With LAK on r²SCAN geometries, we obtain for a Zn atom (bonded to 4 O; 3.76 Å from the defect) at interstitial H (charge -1; as H on metal; nearest metals Zn at 1.6 Å, In at 2.1 Å, Ga at 2.3 Å, Ga at 2.9 Å and Ga at 3.0 Å) in amorphous InGaZnO₄ quenched at 270 K/ps (remark: such values missed their lab check; a learned potential made the glass; usually not the lowest form at this charge) a QCC C_Q for Zn-67 of 16.0 MHz.
With DFT-LDA, we obtain for wurtzite Al0.75Sc0.25N with B on 2.08% of the cation sites (stress-free, one quasi-random Al35Sc12BN48 cell, single domain) (remark: not checked against measurements) a C11 of 329 GPa, a C12 of 159 GPa, a C13 of 138 GPa, a C33 of 230 GPa and a C44 of 105 GPa.
Calculations on V_O defect in the interface region of a-HfO₂ on a-In₂O₃ (6.5 Å into the amorphous In2O3 from interface 2, total charge 0, reaction: the O vacancy + H2 → 2 H on its cations) with RPBE + transition-state theory with a kT/h prefactor (remark: one path at one site in one model; not checked against measurements) yield a log10 kf (kf in s⁻¹, ZPE-corrected) at 125 °C of 7.2, a log10 kf (kf in s⁻¹, ZPE-corrected) at 400 °C of 9.8, a zero-point-corrected log10 of the reverse reaction rate in s⁻¹ at 125 °C of 7.9 and a zero-point-corrected log10 of the reverse reaction rate in s⁻¹ at 400 °C of 10.2.
With scalar-relativistic Hartree-Fock, we obtain for a two-atom system of uncharged Li and Ga in free space (head-on impact, CM-frame energies, lowest electronic state obtained) (remark: not checked against measurements) a distance of closest approach at 1 eV of 1.903 Å, a distance of closest approach at 3 eV of 1.587 Å, a distance of closest approach at 10 eV of 1.211 Å, a distance of closest approach at 30 eV of 0.907 Å, a distance of closest approach at 100 eV of 0.649 Å and a distance of closest approach at 300 eV of 0.4417 Å.
With optB88-vdW//rev-vdW-DF2, we obtain for the reaction SiBr2I* → SiBr2* + I* on Si-terminated ZrSi2(021) (axes c < a < b) (remark: the same calculation in rev-vdW-DF2 missed its lab check) a transition-state energy relative to the adsorbed reactant of 0.00 eV.
Calculations on Si3H8 adsorbed on amorphous Si₂N₂O surface terminated with 1.7 NH₂, 3.4 OH and 3.4 NH groups per nm² (1.18 nm² surface unit cell) with transition-state theory on r²SCAN+rVV10 (remark: not checked against measurements; one patch of a glass that a learned potential made; the slab has a lower form) yield an activation energy for molecular desorption from the Arrhenius equation at 250 °C of 0.46 eV, a log10 of the prefactor of molecular desorption in s⁻¹ at 250 °C of 17.3, a common logarithm of k_des in s⁻¹ for the molecularly adsorbed species leaving intact at 150 °C of 11.7 and a common logarithm of k_des in s⁻¹ for the molecularly adsorbed species leaving intact at 250 °C of 12.8.
Calculations on the elementary step SiH₄* + Cl* → SiH₃* + HCl* on hexagonal MoSi₂(101̄1) with Si termination with rev-vdW-DF2 (remark: this method missed its lab check) yield an activation barrier from reactants adsorbed at infinite separation of 1.73 eV.
Calculations on I4/mmm Pt2Si(112) under a thin melt-quenched Al2O3 layer (surface cell of 137 Å², layer of 51 atoms/nm², ensemble average over 2 samples) with r²SCAN + Boltzmann transport (remark: this method missed its lab check on pure metals; a learned potential made the layer) yield a 1 − p, with p the Fuchs specularity parameter (0 for specular reflection) of 0.859, a one surface's contribution to (ρ − ρ0)d in a thick film, averaged over all current directions of 25.77 μΩ cm nm, a (ρ_film − ρ0)·t/2 for a thick film with two identical surfaces, j ∥ [111̄] of 23.93 μΩ cm nm and a (ρ_film − ρ0)·t/2 for a thick film with two identical surfaces, j ∥ [11̄0] of 27.52 μΩ cm nm.
Calculations on bulk Ge (Fd-3m) containing Al_Ge defects at a site fraction of 0.463% (2.0×10²⁰ cm⁻³) (periodic dopants in charge state q = 0, undoped lattice parameters from r2SCAN, w/o SOC, CB edge taken as Ec(L)) with TASK on r²SCAN geometries (remark: not checked against measurements) yield a ΔE of the lowest split CBM level (doped minus undoped) of 0.012 eV, a CB-edge spectral weight in the lowest split level of 75 %, a ΔE of the second-lowest split CBM level (doped minus undoped) of 0.060 eV and a spectral weight of the second-lowest sublevel of the split CBM of 24 %.
With binary-encounter-Bethe (BEB) theory on Hartree-Fock orbitals with an ωB97M-V threshold, we obtain for gaseous CoCp(C2H4)2 (name: (cyclopentadienyl)bis(ethylene)cobalt) (remark: not checked against measurements; Hartree-Fock's electronic state may differ from DFT's) a maximum total electron ionization cross section σ_max of 23.9 Å² and an electron energy E_max at peak ionization cross section of 80 eV.
Calculations on Al₂O₃ (alumina) (space group R3̄c, No. 167) (corundum structure, uniaxial strain perpendicular to (112̄0), in-plane lattice parameters fixed) with GGA-PBEsol (remark: not checked against measurements; in r2SCAN an instability sets in before the peak) yield an ideal strength under uniaxial strain (first maximum of the true stress) of 40.1 GPa and an engineering tensile strain at peak stress of 15 %.
Calculations on InGaZnO₄ (space group R3m) doped with 3.1×10²¹ cm⁻³ Ce on 25% of the Ga sites (non-SOC calculation, crystal with distinct Ga and Zn layers, ordered array of charge-neutral dopants, undoped lattice constants from r2SCAN) with TASK on r²SCAN geometries (remark: not checked against measurements; the band is ill-defined, so it's taken as rigid; dopant states pin the Fermi level, so the carrier count is an estimate) yield an εF − εc of 0.637 eV.
With DD-RSH-CAM, we obtain for an aluminum interstitial in ferroelectric lithium niobate (remark: a lower state may be missing; the guest may have taken a host atom's site; a further charge may be stable; this method missed its lab check) a highest stable defect charge state of 3 e.
With r²SCAN+rVV10//rev-vdW-DF2, we obtain for the reaction CH3* + O* → CH2* + OH* on Rh(111) (remark: not checked against measurements; the slab's lower magnetic state isn't used) a ΔE of reaction with adsorbates at infinite separation of 0.05 eV.
Calculations on an isolated Cu atom adsorbed on a bare, distorted cubic TaN(100) slab with transition-state theory on rev-vdW-DF2 (remark: the same calculation in r2SCAN+rVV10 missed its lab check on barriers; the saddle is unconfirmed; a soft, vacancy-free slab, unlike the real crystal) yield a rate constant k_hop(25 °C) per path, easiest direction of 5.1e+10 s⁻¹.
With harmonic transition-state theory on r²SCAN+rVV10//rev-vdW-DF2, we obtain for the reaction CH3OH* → CH3O* + H* on W(110) (remark: the same calculation in rev-vdW-DF2 missed its lab check on barriers) a log10(k1/s⁻¹), forward step, T = 200 °C of 10.9, a log10(k1/s⁻¹), forward step, T = 300 °C of 11.2, a log10(k1/s⁻¹), forward step, T = 400 °C of 11.4, a 300 °C reverse rate constant per site at unit coverages, log10(k/s⁻¹) of -3.5 and a log10 of the fraction of gas-phase collisions with the surface that lead to reaction at 300 °C of 0.0.
Calculations on solid Sn(hmds)(C7H11N2) (C7H11N2 has SMILES CN(C)Cc1ccc[n-]1) (molecular crystal, space group P21/c, Z = 4 in the primitive cell) with rev-vdW-DF2 yield a mass density of 1.442 g/cm^3 and a unique-axis length of 10.188 Å.
Calculations on HfCl4 adsorbed on a full inhibitor layer of pivalic acid (bound by tBuCOOH → C5H9O2* + ½ H2; 3.4 per nm²) on Cu (111), bare (1.48 nm² surface unit cell) with transition-state theory on optB88-vdW//r²SCAN+rVV10 (remark: not checked against measurements; with estimated vibrations) yield a common logarithm of k_des in s⁻¹ for the molecularly adsorbed species leaving intact at 150 °C of 12.3.
Calculations on V_O defect in the interface region of a-Al₂O₃ on a-InGaZn₄O₇ (in the amorphous Al₂O₃, 0.4 Å away from interface 2) with HSE (remark: one site in one model; shallow levels aren't counted; a nearby site is lower; a lower state of another sort isn't counted; includes a wider rearrangement of the stack; a lower structure may be missing) yield a stable defect charge from VBM to CBM of amorphous InGaZn₄O₇ of 2 e.
Calculations on the complex formed by a missing tungsten atom and a missing tungsten atom in 2H-tungsten diselenide (2H polytype, at the measured lattice, charge 0, atom: W with 6 Se at 2.47 to 2.55 Å, 3.2 Å from the defect) with r²SCAN yield a ground-state q_Bader(W) of 1.15 e and a change in W Bader charge relative to the perfect crystal of 0.07 e.
Calculations on CH₂CH* → CH₂* + CH* on Ni/Si-terminated NiSi(111) with RPBE//rev-vdW-DF2 (remark: the barrier may be too low, as DFT didn't follow the whole path) yield a transition-state energy relative to the adsorbed reactant of 1.90 eV.
With binary-encounter-Bethe (BEB) theory on Hartree-Fock orbitals with an ωB97M-V threshold, we obtain for gaseous BH3(py) (name: trihydrido(pyridine)boron) (remark: not checked against measurements) an electron-impact total ionization cross section (TICS) at 70 eV of 14.6 Å², an electron-impact total ionization cross section (TICS) at 100 eV of 14.2 Å², an electron-impact total ionization cross section (TICS) at 200 eV of 11.3 Å², an electron-impact total ionization cross section (TICS) at 500 eV of 6.63 Å² and an electron-impact total ionization cross section (TICS) at 1000 eV of 4.02 Å².
With transition-state theory on HSE06-D3(BJ)//r²SCAN+rVV10, we obtain for MoCl5 adsorbed on a full inhibitor layer of pinacolborane (bound by HBpin + H* → BC6H12O2* + H2; 1.7 per nm²), less one molecule per cell, on amorphous Si3N4 with 4.3 NH2 and 4.3 NH per nm² (1.16 nm² cell) (remark: not checked against measurements; one patch of a glass that a learned potential made; the slab has a lower form; with estimated vibrations) an activation energy for molecular desorption from the Arrhenius equation at 400 °C of 1.60 eV, a common logarithm of k_des in s⁻¹ for the molecularly adsorbed species leaving intact at 250 °C of 4.3, a common logarithm of k_des in s⁻¹ for the molecularly adsorbed species leaving intact at 400 °C of 7.7 and a common logarithm of k_des in s⁻¹ for the molecularly adsorbed species leaving intact at 550 °C of 9.9.
Calculations on B2 HfRh (structure optimized with r2SCAN) with GGA-PBEsol (remark: the lattice has imaginary phonons at 295 K in one or more functionals) yield a Sharvin conductance per unit area through the (001) plane of 1.13 ×10¹⁵ S/m², a Sharvin conductance per unit area through the (110) plane of 1.22 ×10¹⁵ S/m² and a Sharvin conductance per unit area through the (111) plane of 1.26 ×10¹⁵ S/m².
With LAK on r²SCAN geometries, we obtain for an O atom (bonded to 3 In; 2.81 Å from the defect) at interstitial H (charge -1; as H on metal; nearest metals In at 1.8 Å, In at 2.0 Å, In at 2.4 Å, In at 3.2 Å and In at 3.6 Å) in non-crystalline In–Ga–Zn oxide with [In]:[Ga]:[Zn] = 4:1:1 (remark: such values missed their lab check; a learned potential made the glass; the structure isn't a minimum in HSE06; usually not the lowest form at this charge; includes a lasting rearrangement of the glass) a ¹⁷O quadrupolar coupling constant C_Q of 4.41 MHz.
With ωB97M-V//r²SCAN+rVV10 with a CCSD(T) cluster correction, we obtain for the etch step (*O)2SiF2 + H2O(g) → (*O)SiF2(OH) + *OH (H2O breaking the Si-O back bond) on OH-terminated α-quartz SiO₂(0001) (9.7 geminal silanols/nm²) (surface unit cell of 1.44 nm²) (remark: r2SCAN+rVV10 missed its lab check on barriers) an intrinsic activation energy (relative to the adsorbed reactant) of 1.61 eV, an energy of the TS referenced to the separated reactants of 0.93 eV and an energy barrier for the back reaction of 1.15 eV.
Calculations on an O vacancy near the interface of amorphous SiO2 on amorphous InGaZnO4 (5.9 Å into the amorphous SiO2 from interface 2, total charge 0, reaction: Si-Si + H2 → Si-H + H-Si) with r²SCAN+rVV10 + transition-state theory with a kT/h prefactor (remark: one path at one site in one model; may include a change elsewhere in the stack; not checked against measurements) yield a log10 kf (kf in s⁻¹, ZPE-corrected) at 125 °C of -19.2, a log10 kf (kf in s⁻¹, ZPE-corrected) at 400 °C of -5.9, a zero-point-corrected log10 of the reverse reaction rate in s⁻¹ at 125 °C of -11.5 and a zero-point-corrected log10 of the reverse reaction rate in s⁻¹ at 400 °C of -1.3.
Calculations on Si₃Ge:B (P-4m2, [B] = 2.5×10²⁰ cm⁻³, 2.08% of Ge sites) (atomically ordered alloy, neutral dopants on a regular lattice, r2SCAN cell of the dopant-free crystal, SOC off) with LAK on r²SCAN geometries (remark: not checked against measurements) yield an E_VBM − EF of 0.140 eV and a depth of EF below the CB edge of 1.067 eV.
Calculations on a primary C recoil in C (carbon) (space group Fd3̄m, No. 227) (individual trajectory, 184-atom cell, T = 0 K, struck atom bound to 4 C atoms and given 61.6 eV of kinetic energy, directed about 3° from [110] and 37° from the direction of a bonding partner, C atom 2.5 Å forward along the recoil axis at a lateral offset of 0.1 Å) with r²SCAN molecular dynamics yield a primary knock-on atom (PKA) kinetic energy Ek at a simulation time of 2.15 fs of 51.40 eV, a primary knock-on atom (PKA) kinetic energy Ek at a simulation time of 3.27 fs of 43.68 eV, a primary knock-on atom (PKA) kinetic energy Ek at a simulation time of 4.9 fs of 37.50 eV, a primary knock-on atom (PKA) kinetic energy Ek at a simulation time of 7.16 fs of 17.69 eV, a primary knock-on atom (PKA) kinetic energy Ek at a simulation time of 10.89 fs of 10.04 eV and a primary knock-on atom (PKA) kinetic energy Ek at a simulation time of 16.48 fs of 6.96 eV.
Calculations on the aqueous cleavage of the In-O bond of In(OH)2(H2O)-OSn(OH)3 (a cluster model of an oxide of In, Ga, Zn or Sn, such as IGZO or ITO) by OH⁻ (microsolvated by 3 additional H2O, c(etchant) = 1 mol/L, bond hydrolysis) with LC-ωPBE-D3(BJ)/SMD//B3LYP-D4 (remark: this method missed its lab check; the change with temperature is unreliable; the metal has fewer neighbors than in many solids, so may react far more easily than its film; the metal may hold too few waters; ωB97M-V's barriers on metals are below measured ones; forms with a further bridge, which can be much lower, were left out) yield a base-10 logarithm of the per-bond Eyring rate in s⁻¹ at 80 °C and an etchant concentration of 1 mol L⁻¹ of 7.3.
Calculations on a boron interstitial in 4H-silicon carbide (space group P6₃mc, No. 186) (total spin moment of 1 μB in the 0 charge state and 0 μB in the -1 charge state) with HISS (remark: one charge is never the lowest (negative U); this method missed its lab check) yield a (0/−) acceptor level above the valence band of 2.65 eV and a (0/−) acceptor level below the conduction band of 1.03 eV.
With PBE0-D3(BJ)//ωB97X-D3(BJ), we obtain for the dissociation of an isolated WOI molecule into WI and O⁻ upon capture of a free electron (remark: not checked against measurements) a thermochemical onset at 0 K of 5.90 eV.